m-hafnia, (Sc<sub>Hf</sub> + Ta<sub>Hf</sub>) complex, charge +1, spin 1/2, about C1 symmetry, nucleus: O with 2 Hf at 2.03 to 2.11 Å and 1 Sc at 2.05 Å, 2.77 Å from the atom with the most spin
functional: DD-PBE0 on HSE06 geometries
isotropic ¹⁷O hyperfine coupling a: -6.32 MHz
axial ¹⁷O hyperfine coupling b (A∥ = a + 2b): -6.81 MHz
quadrupole coupling eQVzz/h of ¹⁷O: 0.76 MHz
net spin on the atom (in its Voronoi cell): 0.039 electrons

monoclinic zirconium dioxide [#14], (Y<sub>Zr</sub> + Y<sub>Zr</sub>) complex, charge -1, spin 1/2, about C1 symmetry, nucleus: O with 3 Zr at 2.06 to 2.17 Å, 2.69 Å from the atom with the most spin
functional: DD-PBE0 on HSE06 geometries
remark: this charge is never the stable one
isotropic ¹⁷O hyperfine coupling a: -13.3 MHz
axial ¹⁷O hyperfine coupling b (A∥ = a + 2b): -13.9 MHz
quadrupole coupling eQVzz/h of ¹⁷O: -1.63 MHz
net spin on the atom (in its Voronoi cell): 0.082 electrons

alpha-aluminum oxide, (Cl<sub>O</sub> + Ge<sub>Al</sub>) complex, charge -1, spin 1/2, about C1 symmetry, nucleus: O with 3 Al at 1.78 to 1.88 Å, 2.84 Å from the atom with the most spin
functional: DFT-HSE06
isotropic ¹⁷O hyperfine coupling a: -22.4 MHz
axial ¹⁷O hyperfine coupling b (A∥ = a + 2b): -3.86 MHz
quadrupole coupling eQVzz/h of ¹⁷O: 3.49 MHz
field-gradient asymmetry η: 0.40
net spin on the atom (in its Voronoi cell): 0.040 electrons
net s spin on the atom (in its PAW sphere): 0.002 electrons